Al3GaSbAs3 (Amm2, #38) | r²SCAN | crystallographic density D_x 4.216 g/cm3 | mean NN distance 2.487 angstrom | cell parameter a 4.106 angstrom | b-axis length 8.216 angstrom | c-axis lattice parameter 11.61 angstrom | average bond length from As to its 4 closest atoms 2.488 angstrom
strontiofluorite (strontium fluoride), (1 1 1) facet, 10.0 Å slab | PBE+D4 (remark: doubtful: it includes the strain energy of another functional's geometry) | specific surface energy 0.41 J/m2 [experiment: surface energy = 0.42 J/m² (single crystal, (111) face, cleavage)]
Ag3AsS4 (silver thioarsenate) (P-43m, #215), Bi on the As site (BiAs), 1/4 substitution | r²SCAN | cell parameter a 5.713 angstrom | average distance from the dopant site to its 4 nearest neighbors 2.570 angstrom | relative change in volume per atom 2.588 %
BaHfSbBi (R3m, #160) | PET-OMat-S (machine-learned potential) | cell volume per atom 33.5 A^3/atom
GaInSc2O6(10-10) surface (P-3m1, #164), 5.8 Å slab | GGA-PBEsol | electron affinity χ 4.53 eV
CoFe2Mn2 (Cm, #8) | GGA-PBEsol | calculated bandgap 0.00 eV
ZnSiO3 (C2/m), neutral O vacancy (2-fold site), 30-atom cell, from the pure elements | GGA-PBE | formation energy E_f 5.77 eV
Ga4P3As (P-4m2, #115), neutral Ga antisite on the P site (GaP) (site 2 of 2), 32-atom cell, chemical potentials of the pure elements | GGA-PBE (remark: doubtful) | formation energy E_f 2.21 eV
CdZn2Se3 (Imm2) | PBEsol+D3(BJ) | formation enthalpy -0.49 eV/atom
Pt2Pb2S3Se5, 2D form | GGA-PBE | highest phonon frequency at q = 0 for the cell used in the calculation 308.1 cm-1
InAlN2 (R3m, #160) | r²SCAN | CBM effective mass 0.16 m_0
GeP (germanium phosphide), neutral P-site vacancy (VP) (site 3 of 3) in a sheet, cell size N_atoms = 36 | GGA-PBEsol | E_vac − E_F 4.89 eV
Ru (ruthenium), (10-10) thin film, t ≈ 9 Å, outermost Ru atoms replaced with Mo | LDA | E_vac − E_F 4.52 eV
Al4Se3S (P3m1, #156), Pb on the Al site (PbAl) (site 2 of 4), +3% (0001) epitaxial strain, dopant fraction 1/16 | PBE+D3(BJ) | calculated max. energy gap near E_F 0.667 eV | calculated highest occupied to lowest unoccupied eigenvalue gap 0.000 eV
HfTiCrN3(0 1 0) surface (Imm2, #44), 4.3 Å slab | HSE03 | total magnetic moment per atom 0.56 μB/atom
GaIrTh (P31m, #157) | GGA-PBEsol | electronic DOS in a window of about ±0.4 eV centered on the Fermi energy 0.620 states/eV per atom
IrNi2Au (Pmmm), (110) surface, 8.7 Å film | GGA-PBE | specific surface energy 1.56 J/m2
SmTe (samarium monotelluride) (P63/mmc, #194), (10-10) facet, 7.6 Å slab | LDA | E_vac − E_F 3.94 eV
CoScSi(0 1 0) surface (Pnma, #62), 3.9 Å slab | LDA | E_vac − E_F 3.70 eV
Ga2InSb3(0 1 0) surface (Cm, #8), 6.7 Å slab | GGA-PBEsol | ionization energy 4.53 eV
NaCl-type sodium iodide(1 1 0) surface, 4.5 Å slab | GGA-PBE (remark: doubtful: the cell isn't fully relaxed) | ionization energy 5.84 eV [experiment: NaI (Fm-3m): ionisation energy = 7.26 eV (photoelectric threshold)]
Ga3AlN4 (Pm-3m, #221) | GGA-PBEsol | extraordinary minus ordinary refractive index 0.000
body-centered tetragonal lithium boron nitride | PBE0 | calculated max. energy gap near E_F 5.274 eV | calculated highest occupied to lowest unoccupied eigenvalue gap 5.274 eV
Pt2Se3Te (P3m1, #156), I on the Se site (ISe) (site 2 of 3), with 3.7% iodine | r²SCAN+D3(BJ) | electronic DOS in a window of about ±0.4 eV centered on the Fermi energy 0.325 states/eV per atom